Crystal  System  Method  Remark  Energy of the solute at its most stable segregation site minus that on a substitutional site in bulk HfO₂ [eV]
Si-substituted Hf site at the (-111) twin boundary of monoclinic-phase HfO₂  q = 0, areal solute density of 1 per 1.32 nm²  DFT (PBEsol)  not checked against measurements  -1.17